First-principles data

RPBE-D3//r2SCAN+rVV10 run on bare m-HfO2(001) with adsorbed ClF3, coverage 0.95 per nm², reacted: split into FCl (on O) and 2 × F (on Hf), 2 Cl-F bonds opened (remark: not checked against measurements; the surface is metastable, as it has a lower form) finished: reactive adsorption energy from the gas (negative if exothermic) = -4.38 eV
RPBE on rescaled rev-vdW-DF2 geometries run on Si out-diffusion at the Al/Sc-terminated Al3Sc(111) surface, from the preferred subsurface site in the top 2.15 Å to the preferred adsorption site, at 1.1 Si atoms per nm² (remark: not checked against measurements; metastable, as a structure with a displaced host atom lies lower; the saddle leads to a state with a displaced host atom; not the effective barrier, as the route passes a lower minimum that would trap the atom) finished: transition-state energy relative to the initial state, excluding zero-point energy = 0.03 eV
ωB97X-D3(BJ) run on the reactant complex of the gas-phase silylation MoBr4 + Si2Cl6 → Mo(SiCl3)Br3 + SiBrCl3, triplet finished: Si-Br bond distance (bond that forms during the reaction) = 4.29 Å, Mayer bond order of the Si–Br bond formed in the reaction = 0.00
HSE06 ΔSCF on r2SCAN geometries run on zinc blende InP, selenium at the phosphorus position adjacent to a vacancy on the indium sublattice (Se_P–V_In), charge -2, atom: Se with 3 In at 2.65 Å, part of the defect (remark: such values missed their lab check, which had only other elements; one k-point can split like atoms by about 0.3 eV) finished: Se 3d core-level shift with respect to Se_P in the +1 charge state = -1.21 eV
detailed balance with unit sticking on RPBE//rev-vdW-DF2 run on CH2CHCCH_ads on rhodium (100) (remark: the same calculation in rev-vdW-DF2 missed its lab check on binding energies) finished: log10(k_des/s⁻¹) at 200 °C = -10.0, log10(k_des/s⁻¹) at 300 °C = -4.9, log10(k_des/s⁻¹) at 400 °C = -1.4
DFT (r2SCAN) run on added oxygen atom in amorphous WN, energetically most favourable site in one cell, with tungsten neighbours 2.05, 2.05, 2.15 and 2.21 Å away, ZPVE omitted (remark: not checked against measurements; a learned potential made the glass) finished: absorption energy per atom at the most stable site relative to triplet-state O2 gas = -2.67 eV
DFT (r2SCAN) run on diffusion of the O self-interstitial along the (110) twin boundary in monoclinic ZrO2, charge 0 (remark: this method missed its lab check) finished: ΔE_seg (reference: same defect in bulk ZrO2, negative = segregation favored) = -0.34 eV
DFT (r2SCAN) run on ordered Hf0.5Zr0.5O2 in #4, cadmium at the hafnium position (Cd_Hf), chemically ordered alloy finished: Q_Bader(Cd), q = 0 = 1.35 e, Q_Bader(Cd), q = -1 = 1.42 e, Q_Bader(Cd), q = -2 = 1.37 e